{"compound": "RhO adsorbed on Rh(211)", "method": "rev-vdW-DF2", "remark": "this method missed its lab check", "E_form (ref. Rh(s), H₂O(g), H₂(g)) [eV]": 0.33}
{"compound": "CH3C(C)C(CH)O adsorbed on Ru(0001)", "method": "RPBE//rev-vdW-DF2", "remark": "the same calculation in rev-vdW-DF2 missed its lab check", "formation energy taking CH₄(g), H₂O(g) and H₂(g) as reference states [eV]": 6.33}
{"compound": "atomic O adsorbed on Mo(110) precovered with 7.1 CO per nm²", "system": "1.12 nm² cell", "method": "RPBE//rev-vdW-DF2", "remark": "the same calculation in rev-vdW-DF2 missed its lab check on clean surfaces", "E_f (vs. H₂O(g), H₂(g)) [eV]": -1.08, "weakening of adsorption relative to the clean surface (positive if weaker) [eV]": 0.33}
{"compound": "molecular H₂ at an interstitial site in a-InGaZnO₄ with a reduced density of 5.53 g/cm³", "system": "average over void-adjacent sites, EF = EC, referenced to gas-phase H₂", "method": "HSE06", "remark": "a learned potential made the glass; not checked against measurements", "formation energy of the 0 charge state without dissociation of H₂ [eV]": 0.05}